At the LDA level, CaVB4 (P6/mmm) shows a density of states within about 0.4 eV of the Fermi level of 0.339 states/eV per atom.
At the PBEsol level, Mo₄NiCuAl₁₀ (No. 47) shows a density of states within about 0.4 eV of the Fermi level of 0.464 states/eV per atom.
At the PET-OMat-S (machine-learned potential) level, Hf substituting for Zr in LaZrSi (P4/nmm) (1 in 8) shows a substitution energy of 0.15 eV.
At the TASK level, a neutral La vacancy in CaLa₂O₄ (No. 227) (supercell size: 28 atoms) shows a calculated widest gap near the Fermi level of 4.820 eV and a calculated gap between filled and empty levels of 0.000 eV.